First-principles data

HF<sub>2</sub>⁻-mediated Si–N bond breaking in the Si(NHSiH<sub>3</sub>)<sub>2</sub>(OH)-NHSiH<sub>3</sub> cluster model of silicon nitride in water, 3 additional explicit water molecules, 1 M etchant, associative mechanism by ωB97M-V/C-PCM//B3LYP-D4 (remark: this method missed its lab check) → ΔG(IM2) relative to isolated reactants (adduct, T = 25 °C) 9.8 kJ/mol, Gibbs free energy change for forming the third intermediate (adduct) from the isolated reactants at 25 °C 7.1 kJ/mol